amorphous In-Ga-Zn oxide (In:Ga:Zn = 1:3:2), O atom (bonded to 1 In, 1 Ga and 1 Zn; 2.98 Å from the defect) at an O vacancy (charge +2; the missing O was bonded to 2 In and 1 Ga; nearest metals In at 2.2 Å, Ga at 2.8 Å, In at 3.0 Å, Zn at 3.2 Å and Ga at 3.3 Å) by LAK on r2SCAN geometries (remark: such values missed their lab check; a learned potential made the glass) => quadrupole coupling C_Q of ¹⁷O 5.15 MHz